Q: What does r2SCAN+rVV10//rev-vdW-DF2 give for H2 adsorbed on Ru(0001) precovered with 1.9 dmbd per nm² (1.59 nm² cell, dmbd: 2,3-dimethylbutadiene) (remark: the same calculation in rev-vdW-DF2 missed its lab check on clean surfaces; an adsorbed state may be short-lived; it may split as it lands; the clean surface's cell may differ in width)?
A: The change in adsorption energy from the clean surface (positive if weaker) is 0.06 eV.